Zr3IrN (space group Cmcm), neutral vacant Zr site (14-fold site), supercell size: 30 atoms
functional: r2SCAN
density of states within about 0.4 eV of the Fermi level: 0.629 states/eV per atom

RuPt2Al4 (space group R-3m)
functional: PBEsol
density of states within about 0.4 eV of the Fermi level: 0.295 states/eV per atom

Ba4La4Sb3As (space group Amm2)
functional: PET-OMat-S (machine-learned potential)
formation energy: -0.9 eV/atom

TaV3Cr2Co2 (space group I4mm)
functional: PBEsol+DMFT
largest lasting moment of a d shell in the paramagnet: 0.462 μB
largest instantaneous moment of a d shell: 1.895 μB
mass enhancement of the quasiparticles: 1.510

Ta6MoW4Co (space group Imm2)
functional: EAM (force field)
transverse speed of sound in a polycrystal: 2.268 km/s
elastic Debye temperature: 297.0 K

Sb6Se2Te7 (space group P1), Bi substituting for Sb (site 6 of 6), 1 in 12
functional: rVV10
substitution energy: -0.3 eV

Y3Pt2Si3 (space group Cmcm)
functional: r2SCAN+SOC
density of states within about 0.4 eV of the Fermi level: 0.336 states/eV per atom

4Hb-TaSe2, Lu on the Ta site (site 2 of 2), 1-in-12 replacement
functional: r2SCAN+D3(BJ)
density of states within about 0.4 eV of the Fermi level: 0.503 states/eV per atom

ZnIn2VO6 (space group P1)
functional: HISS
remark: doubtful
theoretical widest gap near the Fermi level: 4.061 eV

Li2MnTeO6 (space group C2), neutral interstitial H, supercell size: 30 atoms
functional: MS1
net spin moment of the cell: 10 μB
largest spin moment on one atom: 3.635 μB

MnCuIn2 (space group P4/mmm)
functional: PBEsol
volume: 16 Å³/atom

AcLaTl2Te3Se (space group Pm)
functional: PBEsol
formation energy: -1.1 eV/atom